Simulation summary

crystal & method & specific interfacial energy [J/m^2] \\
\hline
Y5Si3 on GaN(0001) & DFT (r2SCAN) & 0.71 \\
ZrGa2/germanium(110) & DFT (r2SCAN) & 0.73 \\
HfMo2/gallium antimonide (001) & DFT (r2SCAN) & 0.65 \\
yttrium/beryllium telluride (001) & DFT (r2SCAN) & -1.54 \\
YGe/F-terminated diamond(111) & DFT (r2SCAN) & -5.91 \\
lanthanum disilicide/F-terminated diamond(111) & DFT (r2SCAN) & -5.27 \\
titanium monoselenide/AlGaN2(10-10) & DFT (r2SCAN) & 0.68 \\
Ni3B on ZnO(10-10) & DFT (r2SCAN) & 1.84 \\